Simulation summary

one argon atom introduced into the amorphous Ru₅₀Ta₅₀ structure, mean over cells, most stable site half filled in equilibrium with ideal Ar gas
functional: RPBE on rescaled r2SCAN geometries
remark: not checked against measurements; a site's energy may be too low, if the glass itself settled; a most stable site has a host atom moved to another place, and a lower one may have been missed; a learned potential made the glass
log10 gas pressure (bar, 25 °C): 116.5
log10 gas pressure (bar, 100 °C): 94.4
log10 gas pressure (bar, 400 °C): 55.3

AsH3 adsorbed on α-cristobalite SiO2(101) with 4.9 F per nm², coverage 0.61 per nm², intact
functional: HSE06-D3//r2SCAN+rVV10
remark: not checked against measurements
adsorption energy, negative when adsorption is favourable: -0.29 eV

Ru(acac)2(CO)2 adsorbed on Ru(10-15) precovered with 4.1 CH3 per nm², 1.69 nm² cell, acac: acetylacetonate
functional: RPBE//rev-vdW-DF2
remark: the same calculation in rev-vdW-DF2 missed its lab check on clean surfaces
surface binding energy of the adsorbate, E_b (negative if bound): 1.52 eV

amorphous In₂O₃ with an amorphous HfO₂ overlayer, interstitial H (charge +1; 2.1 Å into the amorphous In2O3 from the interface; nearest its centre are H at 0.0 Å, O at 1.0 Å and O at 2.0 Å) in a stack
functional: PBEsol on HSE06 geometries
remark: atoms' shifts narrowly missed their lab check; one small model of the interface
defect-induced initial-state O 1s core-level shift for one atom 1.0 Å from the defect center: 0.87 eV
defect-induced initial-state O 1s core-level shift for one atom 2.0 Å from the defect center: 0.03 eV
defect-induced initial-state In 3d core-level shift for one atom 2.6 Å from the defect center: 0.14 eV
initial-state ΔBE(In 3d) due to the defect (single atom, lower ΔBE of 2 site types 2.7 Å from defect center): 0.26 eV
defect-induced chemical shift of the indium 3d binding energy (initial state, one atom, higher-valued of 2 environments at 2.7 Å from the defect centre): 0.38 eV
defect-induced initial-state O 1s core-level shift for one atom 2.7 Å from the defect center: 0.11 eV

amorphous mixed oxide of indium, gallium and zinc in the atomic proportions 5:1:6, Zn atom (bonded to 5 O at 1.95 to 2.29 Å), defect-free quenched configuration #7
functional: LAK on r2SCAN geometries
remark: such values missed their lab check; a learned potential made the glass
⁶⁷Zn C_Q: -27.2 MHz

third transition state in the aqueous oxidation of the Si-Si bond of SiF3-SiH3 (a cluster model of silicon) by H2O2 with NH3, 3 further explicit waters, etchant at 1 mol/L, its parts already together, multistep oxidation; at this point: Si-O forms, Si-Si breaks, O-O breaks and H transfer
functional: ωB97M-V/SMD//B3LYP-D4
Wiberg bond order (WBO) of the silicon–silicon bond to the leaving group: 0.63
intrinsic atomic orbital (IAO) charge on the Si center: 1.77 e
IAO charge on the leaving Si: 0.31 e

ZnO(0001) (wurtzite, hydroxylated, 5.6 bridging OH/nm²), Al atom (bonded to 3 Cl, and to 2 O of the surface) of intact adsorbed AlCl3, areal coverage of 0.92 per square nanometer
functional: HSE06 ΔSCF on r2SCAN+rVV10 geometries
remark: not checked against measurements; the slab has an unscreened polarization field; partly dissociated, with a bond stretched by over 18%; at best metastable, as a reacted form is lower; a bond of the surface opens
Al 2p3/2 chemical shift referenced to the aluminum atom bonded to 3 Cl in the free AlCl₃ molecule: -4.80 eV

indium gallium zinc oxide (P2/m, monoclinic), (Ga_Zn + W_In) complex, cation-ordered model, 6-fold O-coordinated In site, mean neighbour distance 2.19 Å, spin moment 1 μB at charge +3 and 2 μB at charge +2
functional: r²SCAN
remark: the pair isn't bound at some charges; from an extrapolated curve; such barriers missed their lab check, and real ones can be far lower
classical e⁻ capture barrier (CCD curve crossing, q_initial = +3): 0.08 eV
E_b (Marcus), electron capture, q = +3: 0.09 eV
Marcus activation energy for hole capture by the defect in charge state +2: 0.17 eV

gaseous La(NH2)(OEt)2, name: amidodiethoxolanthanum
functional: ωB97M-V//ωB97X-D3(BJ)
weight of La-centered 6s orbitals in the relaxed anion's excess-electron orbital: 46 %
weight of La-centered 5d orbitals in the relaxed anion's excess-electron orbital: 15 %
contribution from outside the free atoms' occupied shells to the extra electron's orbital in the optimised anion: 37 %
RMS radius of the excess-electron orbital in the relaxed anion: 3.4 Å

bond scission in Si₃H₈* yielding SiH₃SiHSiH₃* + H* on Si-terminated Mo₃Si(110) after adsorption of an additional 8.9 Si atoms nm⁻², cell cross-section 1.35 nm^2
functional: harmonic transition-state theory on RPBE//rev-vdW-DF2
remark: the barrier may be too low, as DFT didn't follow the whole path; the reactant is unbound in this method, so this means little
log10 k_fwd (s⁻¹) at 200 °C: 5.0
log10 k_fwd (s⁻¹) at 300 °C: 6.2
log10 k_fwd (s⁻¹) at 400 °C: 7.0

gaseous Ru(NMe2), name: (dimethylamido)ruthenium
functional: binary-encounter-Bethe (BEB) theory on G0W0 levels//ωB97X-D3(BJ)
remark: not checked against measurements
⟨σ_ion v⟩ for Maxwellian electrons at kT_e = 2 eV: 2.1e-15 m³/s
⟨σ_ion v⟩ for Maxwellian electrons at kT_e = 3 eV: 9.9e-15 m³/s
⟨σ_ion v⟩ for Maxwellian electrons at kT_e = 5 eV: 4.2e-14 m³/s
⟨σ_ion v⟩ for Maxwellian electrons at kT_e = 10 eV: 1.6e-13 m³/s

InAl₃As₄ (P4̄3m, cubic), Feᵢ center, atomically ordered alloy
functional: DD-RSH-CAM
nearest-neighbour distance d_NN of Fe (neighbour: As), charge +2: 2.50 Å
nearest-neighbour distance d_NN of Fe (neighbour: As), charge +1: 2.40 Å
nearest-neighbour distance d_NN of Fe (neighbour: As), charge 0: 2.46 Å

elemental silicon-I, (Au_Si + Sb_Si) complex, charge -1, spin 1/2, about Cs symmetry, nucleus: Si with 3 Si at 2.32 to 2.33 Å and 1 Au at 2.35 Å, 2.35 Å from the atom with the most spin
functional: HSE06
remark: rough, as it's sensitive to the k-mesh; the isotropic part lacks core polarization
²⁹Si isotropic hyperfine coupling constant: 20.8 MHz
²⁹Si anisotropic hyperfine parameter b (with A∥ = a + 2b): 0.49 MHz

interstitial O near the interface of amorphous Al2O3 on amorphous InGaZnO4, 4.4 Å into the amorphous InGaZnO4 from interface 1, bonded to 2 O at charge +2, bonded to 2 Ga + 1 Zn at charge -2
functional: HSE06
remark: one site in one model; the defect moves or rebonds away from this site
integrated spin density in charge state -1: 1 μ_B
nearest-neighbour distance of the O atom (O–Ga), q = -1: 1.825 Å
IAO-based partial atomic charge on O at total charge -1: -0.92 e
largest Hirshfeld-projected spin on any one atom, an O atom, charge state -1: 0.51 μ_B

bare Al(111) surface, ordered monolayer of the carboxylic acid C12H22O2 (R-COOH → RCOO* + ½ H2, R = undec-10-enyl), 4.84 molecules/nm², 1 per cell
functional: BEEF-vdW on rev-vdW-DF2 geometries
remark: not checked against measurements; a thicker slab binds a little more weakly
grafting energy per molecule from the vapour onto the ungrafted surface (favourable when negative): -2.27 eV

adsorbate-free InP(111)A in its (2×2) phase, reaction Ga(C2H5)3(g) → Ga(C2H5)2* + C2H5* (dissociative adsorption; Ga(C2H5)2 goes to the P atom and C2H5 to the In atom) at two bonded surface atoms (bare In and bare P), periodic surface cell, 1.80 nm²
functional: HSE06-D3(BJ)//r2SCAN+rVV10
remark: r2SCAN+rVV10 missed its lab check on barriers
surface reaction barrier from the adsorbed reactant, E_act: 0.12 eV
apparent activation energy (TS relative to the separated reactants): -1.03 eV
ΔE‡_rev: 0.80 eV
ΔE‡_overall, largest rise from any state to a subsequent one: 0.12 eV

AlN (wurtzite), Mg content 6.25% and W content 2.08% of cation sites, stress-free, single Al₄₄Mg₃WN₄₈ special quasirandom structure, lowest-barrier path found without constraints for polarization reversal in 48 formula units
functional: r2SCAN+rVV10
average volume per cation in the transition-state structure: 21.54 Å^3
saddle-point c/a ratio: 1.606
theoretical energy band gap (at the transition state): 2.1 eV

Hf(NEtMe)4 adsorbed on Si0.5Ge0.5(100), with OH on each dimer's Si and H on its Ge, on alternate sides of the row, molecular adsorption, coverage 0.41 nm⁻²
functional: r2SCAN+rVV10
remark: one random arrangement of the alloy; at best metastable, as a reacted form is lower in r2SCAN+rVV10
shortest O-H···N hydrogen bond length, from surface H to acceptor N: 1.82 Å
largest change in d(Hf–N) from the free to the adsorbed molecule: 0.048 Å
largest change in d(C–N) from the free to the adsorbed molecule: 0.022 Å

luzonite-type Ga₃AlAs₄, Cuᵢ center, atomically ordered alloy
functional: r2SCAN with HSE06 band edges
remark: a lower state may be missing; the guest may have taken a host atom's site
lowest stable charge state q: -1 e

wurtzite aluminium nitride, (B_Al + Nᵢ) complex, charge +1, spin 1, about Cs symmetry, nucleus: Al with 4 N at 1.84 to 1.89 Å, 2.66 Å from the atom with the most spin, mean of 2 alike
functional: HSE06
remark: the ground state is unsure; the isotropic part lacks core polarization
smallest-magnitude principal value of the ²⁷Al hyperfine tensor: 20.3 MHz
intermediate-magnitude principal value of the ²⁷Al hyperfine tensor: 20.7 MHz
largest-magnitude principal value of the ²⁷Al hyperfine tensor: 33.6 MHz

a Si vacancy near the interface of SiO2 on Si0.75Ge0.25(110) strained to Si, 6.7 Å into the Si0.75Ge0.25 from interface 1, at a site bonded to 2 Ge + 2 Si
functional: HSE06
remark: one site in one model; this method missed its lab check
isotropic part of the 29Si hyperfine tensor at the atom with the largest spin, charge state +1: -294.3 MHz

wet-etch reaction in which liquid water breaks the Si-Si bond of silicon modeled as a Si(SiH₃)F₂-SiH₃ cluster, microsolvated by 2 additional waters, in pure water, associative channel
functional: ωB97M-V/C-PCM//B3LYP-D4
remark: this method missed its lab check
ΔG(separated reactants → reactant complex) at 25 °C: 19.7 kJ/mol
Gibbs free energy of the first transition state (Si-O bond formation and H transfer) relative to the separated reactants at 25 °C: 68.6 kJ/mol
ΔG of the adduct intermediate with respect to the separate reactants at 25 °C: 45.3 kJ/mol
G_rel of TS2 (Si–Si scission + 2 H transfers, 25 °C, zero at isolated reactants): 104.5 kJ/mol
free energy of the product complex with respect to the isolated reactants at 25 °C: -105.8 kJ/mol

aqueous [TiF3(OH)2]²⁻, trigonal bipyramidal, doublet
functional: ωB97M-V/SMD//B3LYP-D4 with no outer waters
E(HOMO): -6.360 eV
lowest unoccupied MO energy (orbital may be spatially diffuse): 0.912 eV
solvation energy ΔE_solv in implicit solvent: -892.0 kJ/mol
molecular dipole moment referenced to the center of mass: 3.52 D

surface-fluorinated monoclinic HfO₂(1̄11) (F areal density 18.3 nm⁻²), one impact of a neutral 25 eV Kr atom, impinging normally, impact parameters 1.14 Å (F, 1.0 Å above the top) and 1.30 Å (Hf, 0.5 Å below the top), slab 0 K
functional: r2SCAN molecular dynamics
remark: one trajectory, not a mean
largest depth attained by Kr along the inward normal from the uppermost host atom (negative above it): -0.52 Å
projectile–F d_min over the whole run: 1.93 Å
projectile–Hf d_min over the whole run: 2.05 Å
projectile–O d_min over the whole run: 2.23 Å

beta-Ga2O3 (C2/m), Be on Ga's site next to Cl on O's site, charge +1, spin 1/2, on the Ga site with 4 O at a mean 1.84 Å and the O site with 3 Ga at a mean 1.91 Å, about C1 symmetry, nucleus: Ga with 4 O at 1.81 to 1.89 Å, 3.16 Å from the atom with the most spin
functional: PBEsol on HSE06 geometries
remark: the isotropic part lacks core polarization
A_iso(⁶⁹Ga): -33.3 MHz
⁶⁹Ga anisotropic hyperfine parameter b (A∥ = a + 2b): 0.89 MHz

GaAlSb₂ (P4̄m2, tetragonal), B_Sb center, ordered alloy, under the most favorable growth conditions for the defect, Δμ_B = -0.07 eV and Δμ_Sb = -0.41 eV relative to the elemental phases
functional: r2SCAN+rVV10 with HSE06 band edges + a hydrogenic model with r2SCAN's band mass
remark: not checked against measurements
energy of formation for net charge 0 with the electron chemical potential at the VBM: 2.81 eV
energy of formation for net charge -1 with the electron chemical potential at the VBM: 2.83 eV

amorphous mixed oxide of indium, gallium and zinc in the atomic proportions 2:1:3, O atom (bonded to 2 In and 3 Zn; to 1 In and 3 Zn without the defect; 3.54 Å from the defect) at an O vacancy holding one H (charge +1; as H on metal; the missing O was bonded to 1 Ga and 3 Zn; nearest metals Zn at 1.8 Å, Zn at 2.0 Å, Zn at 2.3 Å, Ga at 2.9 Å and Zn at 3.4 Å)
functional: r²SCAN
remark: such values missed their lab check; a learned potential made the glass
¹⁷O quadrupolar coupling constant C_Q: 1.62 MHz
η_Q: 0.66

WPt2 (Immm)
functional: RPBE
lattice constant a: 2.8081 Å
length of lattice vector b: 3.9936 Å
lattice parameter c: 8.3959 Å

the gas-phase ion-pair formation e⁻ + VCl3(SMe) → VCl2(SMe)⁺ (rearranged) + Cl⁻ + e⁻
functional: CCSD(T)//ωB97X-D3(BJ)
remark: not checked against measurements; some of this molecule's thresholds have a large triples correction
thermodynamic energy threshold E_thr at 0 K: 8.33 eV

amorphous mixed oxide of indium, gallium and zinc in the atomic proportions 2:3:1, O atom (bonded to 2 In and 1 Ga at 1.87 to 2.15 Å), defect-free quenched configuration #6
functional: r2SCAN with semicore states
remark: such values missed their lab check; a learned potential made the glass
¹⁷O quadrupolar coupling constant C_Q: 6.92 MHz

hydroxylated anatase TiO2(001), with 4.7 terminal OH per nm², reaction O-H* + O-Ti(NEtMe)3* → (O)2Ti(NEtMe)2* + HNEtMe (later ligand exchange; following O-H* + Ti(NEtMe)4 → O-Ti(NEtMe)3* + HNEtMe; the grafted Ti is bonded to one O of the surface), 1.28 nm² cell
functional: HSE06-D3(BJ)//r2SCAN+rVV10
remark: r2SCAN+rVV10 missed its lab check on barriers; may be largely strain; the forward barrier counts from a state in which a bond has already changed; the starting surface has a lower form
activation energy from an intermediate: 0.20 eV
reverse barrier from an intermediate: 0.34 eV
max(E_j − E_i) over all states i and later states j of the reaction path, including the desorbed state: 0.31 eV

GaN (wurtzite), Li content 8.33% and Ti content 16.7% of cation sites, fully relaxed, single Ga₃₆Ti₈Li₄N₄₈ SQS
functional: LDA
remark: the same calculation in r2SCAN+rVV10 missed its lab check
in-plane optical dielectric constant (perpendicular to c): 6.33
optical dielectric constant along the c-axis: 6.56